formula, method, remark, standard deviation of the ε(+1/-1) transition level across defect sites [eV], "site-to-site standard deviation of the +1/-1 thermodynamic transition level, allowing any energy-lowering hop in each charge state [eV]"
an O vacancy holding one H in amorphous InGaZnO4 of low density (5.53 g/cm³), HSE, "a learned potential made the glass; not checked against measurements; the RPA puts such levels lower in energy; some of its traps are shallow in r2SCAN, and may ionise in a larger cell", 0.28, 0.25